Computed values

When Ca$_{4}$As$_{2}$Te (space group Fd$\bar{3}$m, No. 227) (at a temperature of 600 K) is calculated with r²SCAN+rVV10, the frequency below which heat is carried in 100 nm grains (50%) is 55 cm-1 and the frequency below which heat is carried in 100 nm grains (90%) is 113 cm-1.
When RbTbSe$_{2}$ (rubidium terbium selenide) (space group R$\bar{3}$m, No. 166) (at a temperature of 300 K) is calculated with r²SCAN+rVV10, the frequency below which heat is carried in 100 nm grains (50%) is 58 cm-1 and the frequency below which heat is carried in 100 nm grains (90%) is 130 cm-1.
When In$_{4}$Te$_{3}$ (tetraindium tritelluride) (space group Pnnm, No. 58) (at a temperature of 300 K) is calculated with r²SCAN+rVV10, the frequency below which heat is carried in 100 nm grains (50%) is 23 cm-1 and the frequency below which heat is carried in 100 nm grains (90%) is 60 cm-1.
When Yb$_{3}$P$_{6}$O$_{6}$N$_{8}$ (space group P$\bar{3}$, No. 147) (at a temperature of 600 K) is calculated with r²SCAN, the frequency below which heat is carried in 100 nm grains (50%) is 387 cm-1 and the frequency below which heat is carried in 100 nm grains (90%) is 737 cm-1.
When ordered In$_{0.5}$Ga$_{0.5}$S (space group I4/mcm, No. 140) (at a temperature of 300 K) is calculated with r²SCAN, the frequency below which heat is carried in 100 nm grains (50%) is 102 cm-1 and the frequency below which heat is carried in 100 nm grains (90%) is 185 cm-1.
When Mg$_{2}$MnHfO$_{6}$ (magnesium manganese hafnium oxide) (space group R3, No. 146) (at a temperature of 600 K) is calculated with r²SCAN+U, the frequency below which heat is carried in 100 nm grains (50%) is 83 cm-1 and the frequency below which heat is carried in 100 nm grains (90%) is 310 cm-1.
When MgLa$_{4}$Si$_{3}$O$_{13}$ (space group P6$_{3}$, No. 173) (at a temperature of 300 K) is calculated with r²SCAN, the frequency below which heat is carried in 100 nm grains (50%) is 56 cm-1 and the frequency below which heat is carried in 100 nm grains (90%) is 285 cm-1.
When Y$_{2}$O$_{2}$Se (yttrium oxyselenide) (space group P$\bar{3}$m1, No. 164) (at a temperature of 300 K) is calculated with r²SCAN, the frequency below which heat is carried in 100 nm grains (50%) is 109 cm-1 and the frequency below which heat is carried in 100 nm grains (90%) is 171 cm-1.
We ran r²SCAN+rVV10 on CoGeTe$_{3}$ (space group R$\bar{3}$, No. 148) (at a temperature of 600 K) and found that its frequency below which heat is carried in 100 nm grains (50%) is 46 cm-1 and its frequency below which heat is carried in 100 nm grains (90%) is 80 cm-1.
When CaLu$_{2}$O$_{4}$ (calcium lutetium oxide) (space group Cmcm, No. 63) (at a temperature of 600 K) is calculated with r²SCAN, the frequency below which heat is carried in 100 nm grains (50%) is 88 cm-1 and the frequency below which heat is carried in 100 nm grains (90%) is 253 cm-1.
When TmP$_{5}$ (thulium pentaphosphide) (space group P2$_{1}$/m, No. 11) (at a temperature of 600 K) is calculated with r²SCAN, the frequency below which heat is carried in 100 nm grains (50%) is 67 cm-1 and the frequency below which heat is carried in 100 nm grains (90%) is 168 cm-1.
We ran r²SCAN on K$_{2}$SrV$_{4}$O$_{12}$ (potassium strontium vanadium oxide) (space group P4/nbm, No. 125) (at a temperature of 300 K) and found that its frequency below which heat is carried in 100 nm grains (50%) is 59 cm-1 and its frequency below which heat is carried in 100 nm grains (90%) is 319 cm-1.
We ran r²SCAN on La$_{2}$Te$_{4}$O$_{11}$ (space group C2/c, No. 15) (at a temperature of 600 K) and found that its frequency below which heat is carried in 100 nm grains (50%) is 43 cm-1 and its frequency below which heat is carried in 100 nm grains (90%) is 282 cm-1.
We ran r²SCAN on Cs$_{8}$Ta$_{6}$O$_{19}$ (cesium hexatantalate) (space group I4/m, No. 87) (at a temperature of 600 K) and found that its frequency below which heat is carried in 100 nm grains (50%) is 23 cm-1 and its frequency below which heat is carried in 100 nm grains (90%) is 407 cm-1.
When BaAl4O7 (space group Pmn21) (at 600 K) is calculated with r²SCAN, the frequency below which heat is carried in 100 nm grains (50%) is 280 cm-1 and the frequency below which heat is carried in 100 nm grains (90%) is 592 cm-1.
We ran r²SCAN+rVV10 on Ba$_{2}$Se$_{3}$ (barium selenide) (space group Cmc2$_{1}$, No. 36) (at a temperature of 300 K) and found that its frequency below which heat is carried in 100 nm grains (50%) is 39 cm-1 and its frequency below which heat is carried in 100 nm grains (90%) is 119 cm-1.
When Fe$_{2}$Nd$_{2}$O$_{3}$Se$_{2}$ (space group I4/mmm, No. 139) (at a temperature of 600 K) is calculated with r²SCAN, the frequency below which heat is carried in 100 nm grains (50%) is 92 cm-1 and the frequency below which heat is carried in 100 nm grains (90%) is 411 cm-1.
When Sr$_{4}$Cu$_{2}$O$_{7}$ (strontium copper oxide) (space group P2$_{1}$/c, No. 14) (at a temperature of 600 K) is calculated with r²SCAN, the frequency below which heat is carried in 100 nm grains (50%) is 67 cm-1 and the frequency below which heat is carried in 100 nm grains (90%) is 199 cm-1.
We ran r²SCAN on CaAlH$_{5}$ (calcium aluminum pentahydride) (space group P2$_{1}$/c, No. 14) (at a temperature of 300 K) and found that its frequency below which heat is carried in 100 nm grains (50%) is 88 cm-1 and its frequency below which heat is carried in 100 nm grains (90%) is 170 cm-1.
When EuLi$_{2}$SiO$_{4}$ (space group P3$_{1}$21, No. 152) (at a temperature of 600 K) is calculated with r²SCAN, the frequency below which heat is carried in 100 nm grains (50%) is 59 cm-1 and the frequency below which heat is carried in 100 nm grains (90%) is 239 cm-1.
We ran r²SCAN on Cu2FeSiS4 (space group Pmn21) (at 600 K) and found that its frequency below which heat is carried in 100 nm grains (50%) is 48 cm-1 and its frequency below which heat is carried in 100 nm grains (90%) is 84 cm-1.
We ran r²SCAN on Hf5Te4 (space group I4/m) (at 300 K) and found that its frequency below which heat is carried in 100 nm grains (50%) is 51 cm-1 and its frequency below which heat is carried in 100 nm grains (90%) is 118 cm-1.
When GaS (gallium(II) sulfide) (space group R3m, No. 160) (at a temperature of 300 K) is calculated with r²SCAN+rVV10, the frequency below which heat is carried in 100 nm grains (50%) is 88 cm-1 and the frequency below which heat is carried in 100 nm grains (90%) is 145 cm-1.
When CrLa$_{2}$O$_{2}$Se$_{2}$ (space group P$\bar{1}$, No. 2) (at a temperature of 600 K) is calculated with r²SCAN, the frequency below which heat is carried in 100 nm grains (50%) is 65 cm-1 and the frequency below which heat is carried in 100 nm grains (90%) is 379 cm-1.
When Al$_{2}$Ga$_{2}$As$_{2}$O$_{9}$ (space group Pbam, No. 55) (at a temperature of 300 K) is calculated with r²SCAN, the frequency below which heat is carried in 100 nm grains (50%) is 75 cm-1 and the frequency below which heat is carried in 100 nm grains (90%) is 435 cm-1.
We ran r²SCAN+rVV10 on Ba2SrTe3 (space group P-3m1) (at 600 K) and found that its frequency below which heat is carried in 100 nm grains (50%) is 54 cm-1 and its frequency below which heat is carried in 100 nm grains (90%) is 88 cm-1.
When MgBeSn2As4 (space group I-4) (at 300 K) is calculated with r²SCAN+rVV10, the frequency below which heat is carried in 100 nm grains (50%) is 59 cm-1 and the frequency below which heat is carried in 100 nm grains (90%) is 127 cm-1.
We ran r²SCAN on AgBa$_{3}$SbO$_{6}$ (space group R$\bar{3}$c, No. 167) (at a temperature of 300 K) and found that its frequency below which heat is carried in 100 nm grains (50%) is 63 cm-1 and its frequency below which heat is carried in 100 nm grains (90%) is 270 cm-1.
We ran r²SCAN on BaB$_{2}$S$_{4}$ (space group Cc, No. 9) (at a temperature of 300 K) and found that its frequency below which heat is carried in 100 nm grains (50%) is 51 cm-1 and its frequency below which heat is carried in 100 nm grains (90%) is 347 cm-1.
We ran r²SCAN+rVV10 on ordered Mg$_{0.25}$Cd$_{0.75}$Se (space group P$\bar{4}$3m, No. 215) (at a temperature of 300 K) and found that its frequency below which heat is carried in 100 nm grains (50%) is 36 cm-1 and its frequency below which heat is carried in 100 nm grains (90%) is 83 cm-1.
We ran r²SCAN+U on Ba$_{2}$CrWO$_{6}$ (barium chromium tungsten oxide) (space group I4/mmm, No. 139) (at a temperature of 300 K) and found that its frequency below which heat is carried in 100 nm grains (50%) is 97 cm-1 and its frequency below which heat is carried in 100 nm grains (90%) is 335 cm-1.
We ran r²SCAN on BeCu$_{2}$GeS$_{4}$ (space group I$\bar{4}$2m, No. 121) (at a temperature of 600 K) and found that its frequency below which heat is carried in 100 nm grains (50%) is 62 cm-1 and its frequency below which heat is carried in 100 nm grains (90%) is 135 cm-1.